{"compound": "CsCl-type ScZn (110)", "method": "r²SCAN+rVV10", "WF [eV]": 3.99}
{"compound": "intermetallic Zr2Co2In (310)", "space_group": "P4/mbm, tetragonal", "method": "r²SCAN", "WF [eV]": 3.97}
{"compound": "Ni4Si", "space_group": "I4/m", "system": "(310) surface, no spin", "method": "r²SCAN", "WF [eV]": 4.89}
{"compound": "intermetallic Nb5GaSn2 (112)", "space_group": "I4/mcm, tetragonal", "method": "r²SCAN+rVV10", "WF [eV]": 3.99}
{"compound": "FeTaSe3 (iron tantalum selenide)", "space_group": "P21/m, monoclinic", "system": "(100) face", "method": "r²SCAN+rVV10", "WF [eV]": 5.29}
{"compound": "intermetallic Lu2Co3Al (0001)", "space_group": "R-3m, rhombohedral", "method": "r²SCAN", "WF [eV]": 3.12}
{"compound": "intermetallic Y2Rh2Zn (112)", "space_group": "Immm, orthorhombic", "method": "r²SCAN", "WF [eV]": 3.45}
{"compound": "Co5SiB2 (310)", "space_group": "I4/mcm, tetragonal", "method": "r²SCAN", "WF [eV]": 4.76}